DFT results

With DFT (LDA), we obtain for layered hexagonal phase of GaN with a gadolinium cation fraction of 33.3%, constrained to stay flat (epitaxial constraint: wurtzite-phase (0001), biaxial strain +3%, single quasirandom configuration, Ga32Gd16N48) (remark: not checked against measurements) a lattice parameter a of 3.474 Å and a lattice parameter c of 4.906 Å.

Calculations on a single Co adatom on Sb-substituted Mo(110) (Sb in 1/4 of the top layer) with r2SCAN+rVV10 (remark: this method missed its lab check on metal adatoms; the adatom is metastable, as it's lower once it enters or rearranges the surface; functionals disagree on its spin; the added element's arrangement is assumed) yield an adsorption energy relative to the free atom (negative = bound) of -3.520 eV.